Computed values

Calculations on the gas-phase dissociative ionization e⁻ + EtCp → C7H8⁺ (SMILES CCC1=CC=C[C]1) + H + 2 e⁻ (parent molecule: ethylcyclopentadienyl radical) with CCSD(T)//ωB97X-D3(BJ) (remark: not checked against measurements; a ground state's spin is unsure) yield an E_th (thermochemical, 0 K) of 13.00 eV.

Calculations on a C atom (bonded to 1 F at 1.43 Å and 3 Si at 1.89 to 1.91 Å; bonded to the added F; 0.7 Å into the 4H-SiC from the interface at the C face (000-1) of 4H-SiC) at a C dangling bond (backed by three Si) with added F (charge 0; at the interface at the C face (000-1) of 4H-SiC) in a stack of SiO2 on the polar faces of 4H-SiC (model 3) with PBEsol ΔSCF on HSE06 geometries (remark: atoms' shifts narrowly missed their lab check; one small model of the interface) yield a C 1s chemical shift relative to the same atom in the absence of the defect of 1.71 eV, an initial-state term of ΔE_B(C 1s) relative to the same atom in the defect-free model of 1.75 eV and a core-hole screening contribution to the C 1s shift with respect to the same atom in the absence of the defect of -0.04 eV.

Calculations on a Zn atom (bonded to 4 O; 3.46 Å from the defect) at an O vacancy holding one H (charge +1; as H on metal; the missing O was bonded to 2 Ga and 1 Zn; nearest metals Ga at 1.9 Å, Ga at 2.0 Å, Ga at 3.2 Å, Ga at 3.3 Å and Zn at 3.5 Å) in amorphous Ga-Zn-O with Ga:Zn = 5:1 with r²SCAN (remark: such values missed their lab check; a learned potential made the glass) yield a ⁶⁷Zn quadrupolar coupling constant C_Q of 40.0 MHz and an EFG tensor asymmetry of 0.51.

Calculations on the Mo (100) surface (Im-3m, #229) (non-reconstructed) with PBEsol (remark: not checked against measurements) yield an electron work function of 3.97 eV. As measured, it has a work function of 4.3 eV (bcc, (100) face, field emission).